Calculated properties

At the B1WC level, Al6 As3 Ga1 P4 (R3m) shows a calculated bandgap energy of 1.86 eV.